Simulation summary

We ran r²SCAN on Ca6AgGa5 in Cmmm and found that its CIE L* is 81, its a* is 4, its color parameter b* is 5 and its C*_ab is 6.
We ran r²SCAN+rVV10 on Rb2Li2CeTe4 in C2/m and found that its shortest Li–Te bond length is 2.75 angstrom, its shortest Ce–Te bond length is 3.08 angstrom and its shortest Rb–Te bond length is 3.69 angstrom.
We ran HSE06 on RuSbP in Pmn21 and found that its computed band-gap energy is 0.67 eV.
We ran r²SCAN on MnRh2Se4 in Fd-3m and found that its C11 is 124 GPa, its C12 is 68.6 GPa and its C44 is 37.0 GPa.